DFT results

(101) face of alpha-cristobalite SiO2 carrying 4.9 hydroxyls per square nanometre as single silanols, surface O atom (bonded to H and Si, and to Zr of the adsorbate; 0.1 Å above the adsorbate-free surface's top heavy atom) beside the adsorbed product of the step O-H* + Zr(NEtMe)4 → O-Zr(NEtMe)3* + HNEtMe, coverage 0.61 per nm² / r2SCAN on r2SCAN+rVV10 geometries (remark: the product may have lower forms) / Bader charge on O in the ground state: -1.47 e / Bader charge on O in the core-hole state, including the charge of the hole: -0.89 e
the aqueous cleavage of the Sn-O bond of Sn(OH)3-OSn(OH)3 (a cluster model of SnO2) by HF, 4 further explicit waters, etchant at 1 mol/L, a path on which the metal first binds the new group / ωB97M-V/SMD//B3LYP-D4 (remark: this method missed its lab check; the metal has fewer neighbors than in many solids, so may react far more easily than its film; the metal may hold too few waters; ωB97M-V's barriers on metals are below measured ones; forms with a further bridge, which can be much lower, were left out) / Gibbs free energy barrier at 25 °C (largest rise from the reactants or any preceding minimum): 56.2 kJ mol⁻¹ / decadic logarithm of the Eyring–Polanyi rate per bond in s⁻¹ at 25 °C with etchant at 1 mol dm⁻³: 2.9
a-In–Ga–Zn–O with cation ratio In:Ga:Zn = 2:1:2, O atom (of a hydroxyl; neighbours Zn at 2.11 Å (which has 4 O), In at 2.28 Å (5 O), In at 2.48 Å (5 O); H at 0.982 Å; 0.98 Å from the defect) at interstitial H (charge +1; as a hydroxyl; nearest metals In at 2.5 Å, Zn at 2.7 Å, In at 2.8 Å, Ga at 2.9 Å and In at 3.1 Å) / LAK ΔSCF on r2SCAN geometries (remark: a learned potential made the glass; without the cell's charged background, about 0.2 eV higher per unit of positive charge) / core-electron binding energy shift ΔCEBE of O 1s from the O mean in the defect-free film: 1.34 eV
gas-phase reaction SnMe3(NEt2) → SnMe3 + NEt2 / a collision-limit estimate on ωB97M-V//PBE0-D3(BJ) (remark: not checked against measurements) / log10 of the upper-bound first-order rate constant (s⁻¹) in the high-pressure limit at 200 °C: -9.5 / log10 of the upper-bound first-order rate constant (s⁻¹) in the high-pressure limit at 300 °C: -4.5 / log10 of the upper-bound first-order rate constant (s⁻¹) in the high-pressure limit at 400 °C: -0.9
Al(CH3)3 adspecies on the Al termination of Al3Ti(110) / rev-vdW-DF2 (remark: some starts fell apart, so it may be short-lived) / ZPE change on adsorption: 0.03 eV / Bader net charge Q_ads: -1.03 e / work function shift on adsorption at 1 adsorbate per 1.4 nm²: -0.22 eV / upper end of the adsorbate's harmonic vibrational spectrum: 2996 cm⁻¹
layer of O adatoms on the (0001) surface of Ru, 1.02 nm² cell / optB88-vdW//rev-vdW-DF2 / E_form per adsorbate (mean, 1.0 nm⁻², O2(g) reference): -3.07 eV / E_form per adsorbate (mean, 3.9 nm⁻², O2(g) reference): -3.04 eV / E_form per adsorbate (mean, 5.9 nm⁻², O2(g) reference): -2.87 eV / E_form per adsorbate (mean, 7.9 nm⁻², O2(g) reference): -2.75 eV / E_form per adsorbate (mean, 9.8 nm⁻², O2(g) reference): -2.62 eV / E_form per adsorbate (mean, 11.8 nm⁻², O2(g) reference): -2.52 eV
gas-phase dissociative ionization e⁻ + AlMe3(NH3) → AlMe3⁺ + NH3 + 2 e⁻ / CCSD(T)//ωB97X-D3(BJ) (remark: not checked against measurements) / thermodynamic energy threshold E_thr at 0 K: 9.97 eV
CH2CCHCCH* → CH2CCHC* + CH* on Ni/Si-terminated NiSi(111) / optB88-vdW//rev-vdW-DF2 (remark: not checked against measurements) / energy of reaction with all species adsorbed separately: 0.55 eV
β-Si3N4(0001) surface with 6.0 NH2/nm² and 6.0 NH/nm², reaction N-H* + SiH2(NHtBu)2 → N-SiH2(NHtBu)* + tBuNH2 (first ligand exchange), 1.50 nm² cell / transition-state theory on r2SCAN+rVV10 (remark: this method missed its lab check on barriers) / log10 of the surface reaction rate constant in s⁻¹, starting from the adsorbed state, at 100 °C: -5.8 / log10 of the surface reaction rate constant in s⁻¹, starting from the adsorbed state, at 200 °C: -1.9 / log10 of the surface reaction rate constant in s⁻¹, starting from the adsorbed state, at 300 °C: 0.5 / log10 of the surface reaction rate constant in s⁻¹, starting from the adsorbed state, at 400 °C: 2.3
[RuF2(H2O)4]⁺(aq) = [RuF2(OH)(H2O)3](aq) + H⁺(aq) / ωB97M-V/C-PCM//B3LYP-D4 with no outer waters and a literature proton hydration energy (remark: the same calculation in ωB97M-V/SMD missed its lab check) / acid dissociation constant (pKa) at 25 °C: -0.1
heterobilayer of PtS2 stacked on polar α-In2Se3, 2×2 on √3×√3 cells, rotated by 30°, the polar layer strained to fit / r2SCAN+rVV10 (remark: not checked against measurements) / biaxial strain of the α-In2Se3 layer: 1.12 % / magnitude of the electrostatic potential step across a lone α-In2Se3 layer on this lattice: 1.341 V / biaxial strain ε applied to the PtS2 layer: 0.00 %
rearranged form of fluorinated rutile TiO2(110), with terminal F and bridging F, after replacing 5.2 O per nm² by 2 F each, removal of one surface atom as TiF4(g), 1.15 nm² cell / r2SCAN+rVV10 (remark: not checked against measurements; a rebuilt layer, which a real surface needn't reach; an upper bound; sensitive to the slab's thickness) / E_removal (easiest site found, any ligands from the surface): 0.83 eV
CoSi2 (space group Fm-3m), dissolved W, rich limits set by the pure elements or spontaneous vacancies, ignoring other compounds / RPBE on r2SCAN geometries (remark: the same calculation in r2SCAN missed its lab check; this route is in doubt) / equilibrium activation energy for diffusion by the Co vacancy mechanism, relative to its most stable site (Co-rich limit): 6.34 eV / Si-rich equilibrium activation enthalpy of diffusion via V_Co, with its most stable site as the zero of energy: 3.37 eV
C2H2* → 2 CH* on N-precovered Rh(111) (4.0 N/nm²), 1.01 nm² cell / rev-vdW-DF2 (remark: not checked against measurements) / energy of reaction with all species adsorbed separately: -0.14 eV
interstitial B at the (211) twin boundary in θ-CuAl2, 2.71 solute atoms per nm² / r2SCAN (remark: may include another fault beside the boundary; the solute changed the boundary's structure) / minimum B–Al separation: 2.16 Å / minimum B–Cu separation: 2.23 Å / extra boundary-normal displacement of the grains compared with the clean boundary (positive = expansion): 0.11 Å
reaction Ir(EtCp)* → Ir* + (EtCp)* on Si-terminated IrSi(011) (axes b < a < c) / harmonic transition-state theory on r2SCAN+rVV10//rev-vdW-DF2 (remark: the same calculation in rev-vdW-DF2 missed its lab check on barriers; DFT didn't follow the whole path) / log10 of the rate constant of the forward reaction in s⁻¹ at 200 °C: -20.9 / log10 of the rate constant of the forward reaction in s⁻¹ at 300 °C: -15.1 / log10 of the rate constant of the forward reaction in s⁻¹ at 400 °C: -11.0 / common logarithm of the rate constant of the back reaction in s⁻¹ per site, at 300 °C and unit coverages: -0.4